Computed values

We ran r2SCAN on r2SCAN+rVV10 geometries on a Mg atom (in C5H5Mg; bonded to 5 C, and to 3 O of the surface) of the adsorbed product of the step O-H* + MgCp2 → O-Mg(C5H5)* + CpH on hydroxylated (001) surface of monoclinic HfO2 with 7.6 bridging OH groups per nm² (surface concentration Γ = 0.95 nm⁻²) (remark: the product may have lower forms) and found that its Bader charge of Mg (ground state) is 1.67 e, its Bader charge of Mg (with the core hole, counting its charge) is 2.23 e and its adsorbate's gain of Bader electrons with the core hole (which overstates the charge transfer) is 0.21. We ran r2SCAN on an extra Mg atom in amorphous Zn2SiO4 (charge 0, mean over cells' lowest sites) (remark: a learned potential made the glass; charge or spin leaves the guest in some cells) and found that its Bader charge of Mg is 1.77 e and its net spin moment is 0.0 μB. When diffusion of interstitial magnesium in Nb4N3 (I4/mmm) is calculated with r2SCAN, the Bader charge of Mg (at the transition state) is 1.56 e, the magnetic moment of Mg (at the transition state) is 0 μB, the relaxation volume (at the transition state) is 19.7 Å³, the shortest Mg-N distance (at the transition state) is 1.89 Å and the shortest Mg-Nb distance (at the transition state) is 2.34 Å. When an extra Mg atom in amorphous CaMgSi2O6 (charge +2, mean over cells) is calculated with r2SCAN (remark: a learned potential made the glass), the Bader charge of Mg (at the start of migration) is 1.77 e, the net spin moment (at the start of migration) is 0.0 μB, the distance from Mg to its nearest atom (at the start of migration) is 1.94 Å and the strain energy of the glass (at the start of migration) is 3.78 eV.